Simulation summary

According to B2GP-PLYP-D3(BJ)//ωB97X-D3(BJ), the gas-phase dissociative electron attachment e⁻ + ZrMeCl2 → ZrCl2 + CH3⁻ (remark: not checked against measurements) has a thermodynamic threshold energy at 0 K of 3.17 eV.
At the PBE0-D3(BJ)//ωB97X-D3(BJ) level, dissociative electron attachment to gas-phase Si(O)H(OH) yielding H⁻ and SiO(OH) (remark: not checked against measurements) shows a thermodynamic threshold energy at 0 K of 2.98 eV.
According to PBE0-D3(BJ)//ωB97X-D3(BJ), the gas-phase dissociative ionization e⁻ + SnMe3Cl → SnMe3⁺ + Cl + 2 e⁻ (remark: not checked against measurements) has a thermodynamic threshold energy at 0 K of 10.52 eV.
At the PBE0-D3(BJ)//ωB97X-D3(BJ) level, the gas-phase dissociative ionization e⁻ + Ni(CO)3(NMe3) → Ni(CO)3⁺ + NMe3 + 2 e⁻ (remark: not checked against measurements; the double hybrid and the other functionals disagree) shows a thermodynamic threshold energy at 0 K of 8.57 eV.
At the B2GP-PLYP-D3(BJ)//ωB97X-D3(BJ) level, the gas-phase dissociative ionization e⁻ + AlCpH2 → AlH2 + Cp⁺ + 2 e⁻ (remark: not checked against measurements) shows a thermodynamic threshold energy at 0 K of 11.57 eV.
At the PBE0-D3(BJ)//ωB97X-D3(BJ) level, the polar dissociation of an isolated TaOF molecule to TaF⁺ and O⁻ by electron impact (remark: not checked against measurements) shows a thermodynamic threshold energy at 0 K of 13.91 eV.
At the r²SCAN-D4//ωB97X-D3(BJ) level, the gas-phase dissociative ionization e⁻ + nPrNH2 → NH2CH2CH2 + CH3⁺ + 2 e⁻ (parent molecule: propylamine) shows a thermodynamic threshold energy at 0 K of 13.56 eV.
According to PBE0-D3(BJ)//ωB97X-D3(BJ), the gas-phase dissociative ionization e⁻ + TiF4(py) → TiF3(py)⁺ + F + 2 e⁻ (py: pyridine) (remark: not checked against measurements) has a thermodynamic threshold energy at 0 K of 11.78 eV.
According to CCSD(T)//ωB97X-D3(BJ), the gas-phase ion-pair formation e⁻ + BEtCl2 → BCl2⁻ + C2H5⁺ + e⁻ (remark: not checked against measurements) has a thermodynamic threshold energy at 0 K of 11.04 eV.
According to ωB97M-V//ωB97X-D3(BJ), the gas-phase EI fragmentation SiHFClBr + e⁻ → [SiFClBr]⁺ + H + 2e⁻ (remark: not checked against measurements) has a thermodynamic threshold energy at 0 K of 11.90 eV.
According to CCSD(T)//ωB97X-D3(BJ), the gas-phase dissociative ionization e⁻ + MoO2H → MoO2 + H⁺ + 2 e⁻ (remark: not checked against measurements; some of this molecule's thresholds have a large triples correction) has a thermodynamic threshold energy at 0 K of 16.66 eV.
According to PBE0-D3(BJ)//ωB97X-D3(BJ), the gas-phase ion-pair formation e⁻ + WOCl4(OMe2) → WOCl4⁻ + Me2O⁺ + e⁻ (remark: not checked against measurements) has a thermodynamic threshold energy at 0 K of 6.67 eV.
At the B2GP-PLYP-D3(BJ)//ωB97X-D3(BJ) level, the gas-phase dissociative electron attachment e⁻ + SiBr(OMe) → Si(OMe)⁻ + Br (remark: not checked against measurements) shows a thermodynamic threshold energy at 0 K of 3.53 eV.
At the ωB97M-V//ωB97X-D3(BJ) level, the gas-phase EI fragmentation InOF + e⁻ → [InF]⁺ + O + 2e⁻ (remark: not checked against measurements) shows a thermodynamic threshold energy at 0 K of 11.89 eV.
At the B2GP-PLYP-D3(BJ)//ωB97X-D3(BJ) level, the gas-phase dissociative ionization e⁻ + AlMe2F → AlMeF + CH3⁺ + 2 e⁻ (remark: not checked against measurements) shows a thermodynamic threshold energy at 0 K of 13.26 eV.
According to B2GP-PLYP-D3(BJ)//ωB97X-D3(BJ), the gas-phase dissociative ionization e⁻ + Pd(allyl)H → Pd(allyl)⁺ + H + 2 e⁻ (remark: not checked against measurements) has a thermodynamic threshold energy at 0 K of 8.97 eV.
According to r²SCAN-D4//ωB97X-D3(BJ), the gas-phase EI fragmentation ZnClI + e⁻ → [ZnCl]⁺ + I + 2e⁻ (remark: not checked against measurements) has a thermodynamic threshold energy at 0 K of 12.37 eV.
According to ωB97M-V//ωB97X-D3(BJ), the RhO⁻ + Cl dissociation channel of electron attachment to an isolated RhOCl molecule (remark: not checked against measurements) has a thermodynamic threshold energy at 0 K of 2.02 eV.
At the ωB97M-V//ωB97X-D3(BJ) level, dissociative electron attachment to gas-phase CF yielding F⁻ and C (remark: not checked against measurements) shows a thermodynamic threshold energy at 0 K of 2.40 eV.
According to PBE0-D3(BJ)//ωB97X-D3(BJ), the ionizing electron–YCl3(PH3) collision in the gas phase that yields the YCl3 cation, a neutral PH3 fragment and 2 free electrons (remark: not checked against measurements) has a thermodynamic threshold energy at 0 K of 11.27 eV.
According to r²SCAN-D4//ωB97X-D3(BJ), the gas-phase dissociative ionization e⁻ + WF2Cl4 → WF2Cl3 + Cl⁺ + 2 e⁻ (remark: not checked against measurements) has a thermodynamic threshold energy at 0 K of 15.79 eV.
At the PBE0-D3(BJ)//ωB97X-D3(BJ) level, the gas-phase dissociative ionization e⁻ + GaEt3 → GaEt2 + C2H5⁺ + 2 e⁻ (remark: not checked against measurements) shows a thermodynamic threshold energy at 0 K of 11.02 eV.
At the ωB97M-V//ωB97X-D3(BJ) level, the gas-phase dissociative ionization e⁻ + MoCp2Me2 → MoCp2Me + CH3⁺ + 2 e⁻ (remark: not checked against measurements) shows a thermodynamic threshold energy at 0 K of 11.54 eV.
According to r²SCAN-D4//ωB97X-D3(BJ), the gas-phase dissociative ionization e⁻ + ZrF(NMe2) → ZrF + NMe2⁺ + 2 e⁻ (remark: not checked against measurements; a ground state's spin is unsure; the ion is taken intact, though it has a lower isomer) has a thermodynamic threshold energy at 0 K of 12.46 eV.